[r2SCAN+rVV10] Al2Te3 [R3, No. 146]: d_NN(Al–Te) = 2.51 Å
[r2SCAN meta-GGA] ScCoSi [Pnma, No. 62]: d_NN(Co–Si) = 2.32 Å, d_NN(Sc–Co) = 2.68 Å
[r2SCAN meta-GGA] Ta3MoMn8 [P3m1, No. 156]: minimum Mn–Mn interatomic distance = 2.40 Å, d_NN(Ta–Mn) = 2.86 Å, d_NN(Ta–Mo) = 2.87 Å
[r2SCAN+rVV10] C6H5AgN2S [P2_12_12_1, No. 19]: d_NN(C–H) = 1.08 Å, d_NN(C–N) = 1.17 Å, d_NN(C–S) = 1.65 Å, d_NN(Ag–N) = 2.20 Å